Calculated properties

Q: What does PBE give for the dimagnesium silicide(110) surface (space group #225) (4.5 Å film)?
A: The EA is 3.23 eV.

Q: What does PBE+D3(BJ) give for a nanosheet of HfSSe (space group #156) (3 layers)?
A: The EA is 5.07 eV.